Calculated properties

crystal  space group  method  remark  electron band mass [m_0]
K2AcSbTe4  P2/m  mBEEF  -  0.25
triclinic RuFrCl4F2  P-1  PBEsol  not the ground state; doubtful: the gap is so narrow that the bands may be inverted  0.87
rhombohedral AlIn4AsP4  R3m  SOGGA  -  0.06
rhombohedral AuK3SeS  R3c  PBEsol  -  0.45